Compound & Symmetry & Method & Remark & Transverse elastic wave velocity in the polycrystal [km/s] & Debye temperature derived from elastic moduli [K] \\
\hline
Cs$_3$KAu$_4$ & Im$\bar{3}$m, No. 229 & PET-OMAD-S+D3(BJ) (machine-learned potential) & - & 1.145 & 120.7 \\
Mn$_4$Al$_4$SiGe$_3$ & I4mm, No. 107 & PET-OMat-S (machine-learned potential) & - & 3.388 & 459.9 \\
Zr$_5$Ti$_3$Co$_2$Ag$_6$ & I4mm, No. 107 & MACE-MPA-0 (machine-learned potential) & - & 1.779 & 228.2 \\
Pu$_4$SeS$_3$ & Pm$\bar{3}$m, No. 221 & MACE-MPA-0 (machine-learned potential) & - & 2.135 & 248.5 \\
Fe13Co3 & P4/mmm & DFT (PBEsol) & - & 3.499 & 522.5 \\
Ag$_6$AsPSe$_8$ & Pm, No. 6 & DFT (r2SCAN) & - & 1.427 & 164.2 \\
Ti$_4$Bi$_3$Sb & R3, No. 146 & PET-MAD-S 1.6 (machine-learned potential) & - & 2.087 & 250.6 \\
monoclinic AuRb$_{3}$KBr$_{2}$Cl & No. 6 & DFT (PBEsol) & - & 1.354 & 134.0 \\
Mg$_2$AlGa$_3$O$_8$ & R$\bar{3}$m, No. 166 & DFT (r2SCAN) & - & 4.338 & 665.6 \\
NbVAu10 & C2/m & MACE-MPA-0 (machine-learned potential) & not the ground state & 1.312 & 169.3 \\
La4Ag3Au & Pm & SevenNet-l3i5 (machine-learned potential) & - & 1.090 & 119.9 \\
CsTl$_2$NbTe$_3$Se & Cm, No. 8 & PET-OMat-S (machine-learned potential) & - & 0.997 & 96.84 \\
K2SnBr4 & C2/m & DFT (PBEsol) & - & 1.414 & 144.3 \\
Ti$_{12}$Hf$_3$In & Imm2, No. 44 & PET-OMat-S (machine-learned potential) & - & 2.137 & 270.1 \\
Mn$_3$CrAl$_4$B$_4$ & Cm, No. 8 & PET-OMat-S (machine-learned potential) & - & 3.144 & 471.6 \\
Ti3Nb3C2As2 & Cm & PET-MAD-S 1.6 (machine-learned potential) & - & 3.630 & 496.9 \\
PdNi$_5$ & P$\bar{6}$2m, No. 189 & DFT (PBEsol) & - & 2.733 & 408.9 \\
La$_2$Ir$_2$AlGa$_2$ & Cm, No. 8 & DFT (r2SCAN) & - & 2.024 & 246.0 \\
Mn2Fe2PdNi3 & P4/mmm & DFT (PBEsol) & - & 3.005 & 438.3 \\
Ti$_3$Ag$_3$Au & Cmcm, No. 63 & MACE-MPA-0 (machine-learned potential) & - & 1.946 & 252.4 \\
Co$_2$NiCu$_3$ & P3m1, No. 156 & DFT (r2SCAN) & - & 2.788 & 416.9 \\
MnFe$_2$ZnN & P4/mmm, No. 123 & DFT (PBEsol) & - & 3.850 & 589.2 \\
Zr$_2$Fe$_8$Si$_3$Ge & Amm2, No. 38 & MACE-MPA-0 (machine-learned potential) & - & 3.201 & 453.4 \\
Ta$_{10}$IrPd & P$\bar{1}$, No. 2 & SevenNet-0 (machine-learned potential) & - & 1.225 & 159.2 \\